B2GP-PLYP-D3(BJ)//ωB97X-D3(BJ) gives the gas-phase dissociative electron attachment e⁻ + SbFCl → SbF + Cl⁻ (remark: not checked against measurements) a thermodynamic energy threshold E_thr at 0 K of -0.23 eV.
rev-vdW-DF2//r²SCAN+rVV10 gives the reaction O-H* + Ru(cymene)(chd) → O-Ru(chd)(cymene·H)* (Ru(cymene)(chd) = (1,3-cyclohexadiene)(p-cymene)ruthenium) at a full inhibitor layer of bis(dimethylamino)dimethylsilane (bound by SiMe2(NMe2)2 + H* → SiC4H12N* + C2H7N; 2.1 per nm²) on amorphous SiO2 surface bearing 4.1 OH groups per nm² (A = 1.45 nm² per cell) (remark: not checked against measurements; one patch of a glass that a learned potential made; the slab has a lower form) a ΔE_rxn (separated reactants → adsorbed products) of 1.14 eV.